formula	system	functional	remark	E_vac − E_VBM [eV]
WSeTe	two-dimensional structure	r2SCAN+rVV10	-	5.03
BiSBr	two-dimensional structure	r2SCAN	doubtful: the k-points may have missed a band edge, or a crossing of bands	7.04
Ga4Te2SeS	two-dimensional structure, ε_xx = +2%, other strain components zero, x ∥ shortest lattice vector	PBEsol	doubtful	5.57
ZrSSe	two-dimensional structure, under an in-plane biaxial strain of +0.8%	PBEsol	doubtful	5.81